Al-doped polar orthorhombic ZrO2 (Pca2₁) with Al on 6.25% of cation sites and charge-compensating vacancies on 1.56% of O sites ((001) film, -1% biaxial strain, Zr30Al2O63 SQS cell, homogeneous polarization switching via Pbcm with O crossing the cation planes) was studied in HSE06 on r2SCAN+rVV10 geometries (remark: not checked against measurements), where its activation barrier for ferroelectric switching equals 151.7 meV per formula unit.
Sc-doped polar orthorhombic HfO2 (Pca2₁) with Sc on 18.8% of cation sites and charge-compensating vacancies on 4.69% of O sites (stress-free cell, one SQS of composition Hf26Sc6O61, uniform +P to -P reversal, polar ↔ spacer layers) was studied in r2SCAN meta-GGA (remark: not checked against measurements; the polar phase is strongly distorted; a more distorted form of the stress-free polar phase is lower), where its activation barrier for ferroelectric switching equals 46.3 meV per formula unit, its total energy change on polarization reversal with the dopant configuration frozen equals 43.7 meV per formula unit and its half the switched polarization along c equals 37.1 μC/cm2.